We ran r²SCAN on Rh2NiAl (space group P4/mmm) and found that its density of states within about 0.4 eV of the Fermi level is 0.894 states/eV per atom.